compound & case & theory & remark & max. antiparallel local moment (PAW sphere, absolute value) [μ_B] & largest on-site moment in the PAW sphere, magnitude [μ_B] \\
\hline
N2 (one molecule) on free-standing 1H-MoS2 monolayer with a ring pore of three Mo and three S columns & chemisorbed & RPBE-D3(0) on r2SCAN+rVV10 geometries & one such state, which may not be the lowest & 0.43 & 0.43 \\
one Ar atom on free-standing monolayer 1H-MoS2 with a vacancy of one Mo and three of its S neighbours (cut from the upper face) & at the saddle point for passage through the sheet & rev-vdW-DF2 on r2SCAN+rVV10 geometries & the defect has reconstructed, with an atom moved to another site & 0.08 & 0.08 \\